{"compound": "fluorinated m-HfO2(-111) with 18.3 F/nm²", "system": "ligand transfer F* + AlCl(CH3)2 → CH3* + AlFCl(CH3), which hands CH3 to a top Hf atom (originally bonded to 5 F and 3 O; already with 1 CH3 in place of as many F), A = 1.31 nm² per surface cell", "method": "ωB97M-V//r2SCAN+rVV10", "remark": "not checked against measurements; a surface atom is also pulled from its site; the product has a lower form; the starting surface has a lower form; the surface is metastable, as it has a lower form", "ΔE_rxn (separated reactants → separated products) [eV]": 1.32, "ΔE_des of the gaseous product [eV]": 2.30}
{"compound": "a-SiO2 (4.1 OH/nm²)", "system": "reaction Ru(C6H6)(chd) → Ru(C6H6)* + chd (Ru(C6H6)(chd) = (benzene)(1,3-cyclohexadiene)ruthenium) at a full inhibitor layer of bis(dimethylamino)dimethylsilane (bound by SiMe2(NMe2)2 + H* → SiC4H12N* + C2H7N; 2.1 per nm²), less one molecule per cell,, slab cell with a surface area of 1.45 nm²", "method": "ωB97M-V//r2SCAN+rVV10", "remark": "not checked against measurements; one patch of a glass that a learned potential made; other bonds change too; the reference layer relaxed to a lower form; the slab has a lower form", "ΔE_rxn (separated reactants → separated products) [eV]": 1.28}
{"compound": "AlH3Cl(a) → AlH3(a) + Cl(a) on CoAl(110)-Al/Co", "method": "RPBE//rev-vdW-DF2", "remark": "this method puts whole depositions too far uphill", "reaction energy at infinite separation of the adsorbed species [eV]": -0.02}
{"compound": "SiN* decomposition to N* and Si* over the silicon-terminated (111) facet of C54 TiSi2", "method": "rev-vdW-DF2", "remark": "not checked against measurements; the surface itself rearranges", "reaction energy at infinite separation of the adsorbed species [eV]": 0.02}
{"compound": "AlH(Me-amd)* → AlH* + Me-amd* over Ir(111)", "system": "Me-amd: N,N'-dimethylacetamidinate", "method": "optB88-vdW//rev-vdW-DF2", "remark": "this method puts whole depositions too far uphill; a bond is so stretched that an adsorbate may be little more than its pieces", "reaction energy at infinite separation of the adsorbed species [eV]": 0.56}
{"compound": "CH3C(a) → CH2C(a) + H(a) on NiAl(110)-Al/Ni", "method": "r2SCAN+rVV10//rev-vdW-DF2", "remark": "not checked against measurements", "reaction energy at infinite separation of the adsorbed species [eV]": 0.12}
{"compound": "reaction Sc(Me-amd)(Cp)* → Sc(Me-amd)* + (Cp)* on Al/Sc-terminated Al3Sc(111)", "system": "Me-amd: N,N'-dimethylacetamidinate", "method": "RPBE//rev-vdW-DF2", "remark": "this method puts whole depositions too far uphill", "reaction energy at infinite separation of the adsorbed species [eV]": 0.67}
{"compound": "dissociation of adsorbed SiHF2 into adsorbed SiHF and F on Ni/Si-terminated NiSi(010) (b < a < c setting)", "method": "r2SCAN+rVV10//rev-vdW-DF2", "remark": "not checked against measurements", "reaction energy at infinite separation of the adsorbed species [eV]": -0.69}